[DFT-r2SCAN] Ir4LaSe8 (R-3m): energy of formation = -0.66 eV/atom
[r²SCAN+rVV10] AcBi2Na3Te6 (C2/m): energy of formation = -0.97 eV/atom
[r²SCAN+U+rVV10] Mn2ZrF8·6H2O (C2/c): energy of formation = -2.00 eV/atom
[DFT-r2SCAN] Al11La5Ni6 (Cmmm): energy of formation = -0.56 eV/atom